PBEsol+D3(BJ) predicts that an In5P3Sb2(100) slab (Imm2, no. 44) (film thickness 4.3 Å) has an ionisation energy of 5.10 eV.

DFT-PBE predicts that an alpha-WB(110) slab (I4_1/amd, no. 141) (film thickness 4.4 Å) has a surface energy γ of 2.39 J/m2.